Simulation summary

Calculations on Ti2Sm2O5S2 in I4/mmm with RPBE yield a formation enthalpy of -2.75 eV/atom.
With RPA, we obtain for CaC2-type LuC2 (on the r2SCAN structure) a formation enthalpy of -0.22 eV/atom. In the lab, it shows a formation enthalpy of -117 kJ/mol (298 K).
Calculations on antifluorite Rb2O with optB86b-vdW yield a formation enthalpy of -1.10 eV/atom. Experimentally, it has a formation enthalpy of -330 kJ/mol (antifluorite, 298 K).
Calculations on antifluorite PbMg2 with DFT (r2SCAN) yield a formation enthalpy of -0.17 eV/atom. When it is measured, the formation enthalpy is -52.7 kJ/mol (fluorite, 298 K).
Calculations on Cu2Cs3I5 in Pnma with DFT (r2SCAN) yield a formation enthalpy of -1.17 eV/atom.
Calculations on AlTa2C MAX phase with DFT (LDA) yield a formation enthalpy of -0.58 eV/atom.
Calculations on D022 Ni3V with BEEF-vdW yield a formation enthalpy of -0.22 eV/atom.
With RPBE, we obtain for KB6 in Pm-3m a formation enthalpy of -0.03 eV/atom.